Q: What does DFT-PBE give for Na4Au2SbAs (Amm2)?
A: The E_form is -0.47 eV/atom.

Q: What does MACE-MPA-0 (machine-learned potential) give for CuPt-ordered Ga0.5Al0.5As (R3m)?
A: The E_form is -0.42 eV/atom.

Q: What does WC give for ordered AlP0.75Sb0.25 (Cm) (remark: doubtful: it includes the strain energy of another functional's geometry)?
A: The E_form is -0.44 eV/atom.

Task: estimate the DFT-PBE result for Li3Ag2F5 (Immm) (remark: doubtful: it includes the strain energy of another functional's geometry).
Answer: E_form -2.32 eV/atom